First-principles data

At the r²SCAN level, Si3Ge (P-4m2) doped with indium to 1.9×10²⁰ cm⁻³ (0.521% of the silicon sites) (chemically ordered alloy, supercell of neutral dopants, mm2 dopant site with 2 Si and 2 Ge nearest neighbors, lattice constants from undoped r2SCAN) (remark: not checked against measurements; another form is close in energy, and other methods may prefer it) shows an interatomic distance from In averaged over its first nearest neighbors (1NN) of 2.538 Å, a smallest first-neighbour distance around indium of 2.522 Å, a largest first-shell In–neighbor separation of 2.554 Å, an off-centre displacement of indium of 0.02 Å, a mean nearest-neighbour distance at the substitution site in the pristine host of 2.379 Å and a mean lattice strain Δa/a on cell relaxation of 0.073 %.